Simulation summary

Crystal, Symmetry, Method, Calculated band gap [eV]
Tl2AcBiS4, P2/m, HSE06, 1.3
MgFeNpO6, P-31c, HSE06, 2.7
monoclinic Ca2InSi, "P21/m, No. 11", r2SCAN, 0.0
hexagonal YbNb3O6, "P6322, No. 182", HSE06, 0.1
tetragonal ScFe2P2, "I4/mmm, No. 139", r2SCAN, 0.0
orthorhombic RbSi2O4(OH), "Pna21, No. 33", HSE06, 6.7
orthorhombic RbK2PuO5, "Immm, No. 71", HSE06, 3.3
monoclinic Na3Bi2InS6, "C2/m, No. 12", r2SCAN, 2.0
C34H42Cl2N2, P-1, HSE06, 4.7
Nb3SI3Br3Cl, P3m1, r2SCAN+rVV10, 0.9
monoclinic Ca2ZrSnN4, "P2/m, No. 10", HSE06, 2.1
tetragonal Zr6RuPd, "I4/mmm, No. 139", r2SCAN, 0.0